{"formula": "[Pd(NH2OH)(OH)(H2O)2]⁺(aq)", "case": "square planar, singlet, ligand bound by 1 amine N, protonated at O on N; ligand, in any protonation state: hydroxylamine", "xc": "ωB97M-V/SMD//B3LYP-D4 with no outer waters", "WBI of the Pd–N bond to the ligand's amino group": 0.46, "Pd–hydroxido Wiberg BO": 0.51, "Wiberg bond index (WBI) of the Pd–water bond": 0.24}